Calculated properties

Compound; Space group; Case; Theory; Remark; Isotropic hyperfine parameter a(⁶⁹Ga) [MHz]; Axial hyperfine coupling constant b of ⁶⁹Ga (with A∥ = a + 2b) [MHz]
InGaZnO4; P2/m; Tc on Ga's site, Ga and Zn ordered in rows, charge +1, spin 3/2, about Cs symmetry, nucleus: Ga with 4 O at 1.88 to 1.91 Å, 3.2 Å from the atom with the most spin; hybrid DFT (HSE06); the isotropic part lacks core polarization; 31.7; 1.48
wurtzite GaN; P63mc; Fe on Ga's site next to interstitial Be, charge +1, spin 2, about Cs symmetry, nucleus: Ga with 4 N at 1.94 to 1.95 Å, 2.9 Å from the atom with the most spin; DD-PBE0 on HSE06 geometries; the isotropic part lacks core polarization; 7.80; 0.89
GaP; -; N_P–V_Ga, charge -1, spin 1, about C3v symmetry, nucleus: Ga with 4 P at 2.36 to 2.39 Å, 2.36 Å from the atom with the most spin, mean of 6 alike; hybrid DFT (HSE06); the isotropic part lacks core polarization; -8.11; 3.22
Si; -; Au_Si–Ga_Si, charge 0, spin 1, about C3v symmetry, nucleus: Ga with 3 Si at 2.39 Å and 1 Au at 2.66 Å, part of the defect, 2.66 Å from the atom with the most spin; DD-PBE0 on HSE06 geometries; "the ground state is unsure; the isotropic part lacks core polarization"; -21.8; -2.02
monoclinic Ga₂O₃; -; Ag_Ga defect, charge -1, spin 1/2, on the Ga site with 6 O at a mean 2.00 Å, about C1 symmetry, nucleus: Ga with 4 O at 1.81 to 1.87 Å, 3.29 Å from the atom with the most spin; hybrid DFT (HSE06); the isotropic part lacks core polarization; -12.8; 1.11
zinc-blende GaAs; F-43m; Be on Ga's site next to a vacancy of As, charge +1, spin 1/2, about Cs symmetry, nucleus: Ga with 3 As at 2.40 to 2.41 Å, 4.22 Å from the atom with the most spin, mean of 2 alike; PBEsol on HSE06 geometries; "this charge is never the stable one; the isotropic part lacks core polarization"; 19.6; 17.4
α-quartz SiO2; P3221; Ga on Si's site next to Mg on Si's site, charge 0, spin 1/2, about C1 symmetry, nucleus: Ga with 4 O at 1.74 to 2.21 Å, part of the defect, 3.55 Å from the atom with the most spin; PBEsol on HSE06 geometries; the isotropic part lacks core polarization; -0.80; 0.32
bixbyite In₂O₃; #206; Ga_In–Oᵢ, charge +1, spin 1/2, on the In site with 6 O at a mean 2.19 Å, about C1 symmetry, nucleus: Ga with 6 O at 1.90 to 2.21 Å, part of the defect, 2.01 Å from the atom with the most spin; DD-PBE0 on HSE06 geometries; the isotropic part lacks core polarization; -32.6; -0.68
4H-SiC; -; Ga_Si–Sc_Si, 4H polytype, charge -1, spin 1/2, on the hexagonal site of Si and the quasi-cubic site of Si, about Cs symmetry, nucleus: Ga with 4 C at 1.98 to 2.00 Å, part of the defect, 2.0 Å from the atom with the most spin; r2SCAN on HSE06 geometries; "the isotropic part lacks core polarization; in a test radical the isotropic part was over 25% off the all-electron value"; -85.3; 3.87
α-Al₂O₃; -; Ga_Al–Oᵢ, charge +1, spin 1/2, about C1 symmetry, nucleus: Ga with 5 O at 1.82 to 2.07 Å, part of the defect, 2.5 Å from the atom with the most spin; DD-PBE0 on HSE06 geometries; the isotropic part lacks core polarization; -9.84; -0.73